Simulation summary

Co on the B site (Co_B) in zinc-blende boron nitride (charge q = 0, 2S = 2, n_def = 1×10²⁰ cm⁻³, T = 300 K, BTE-RTA) was studied in HSE06 (partly with r2SCAN force constants) + T-matrix and Boltzmann transport (remark: the same calculation in r2SCAN missed its lab check; leaves out scattering by the defect's spin or reorientation; rough, as its electronic state depends on the k-points; the force constants are rough), where its phonon frequency (below which 50% of the heat is carried) equals 11 THz and its phonon mean free path (below which 50% of the heat is carried) equals 64 nm.